Computed values

HSE06 predicts that Ti on In's site next to Zn on In's site in bixbyite In2O3 (Ia-3) (charge +1, spin 1/2, on the In site with 6 O at a mean 2.19 Å and the In site with 6 O at a mean 2.19 Å, about C1 symmetry, nucleus: In with 6 O at 2.12 to 2.26 Å, 2.26 Å from the atom with the most spin) (remark: a lower, rearranged state exists) has an e²Qq/h of ¹¹⁵In of 175 MHz, an asymmetry parameter η of 0.51, a Voronoi spin population of the atom of -0.005 electrons, a PAW-sphere s spin population of the atom of -0.002 electrons, a p-orbital spin population in the atom's PAW sphere of -0.005 electrons and a d-orbital spin population in the atom's PAW sphere of -0.001 electrons. r2SCAN on HSE06 geometries gives substitutional manganese on the gallium site in GaInO4Zn (P2/m, No. 10) (Ga and Zn ordered in rows, charge -1, spin 5/2, about Cs symmetry, nucleus: In with 6 O at 2.17 to 2.23 Å, 3.66 Å from the atom with the most spin) an e²Qq/h of ¹¹⁵In of 176 MHz and a Voronoi spin population of the atom of 0.003 electrons.